DFT results

Formula	Space group	Case	Method	Surface energy γ [J/m²]
La2AgSi	P21/m	(010) surface, 6.6 Å film	PET-MAD-S 1.6 (machine-learned potential)	0.99
(1 1 0)-oriented ZnRh5Mg4 surface	P4/mmm	8.7 Å film	r2SCAN meta-GGA	1.70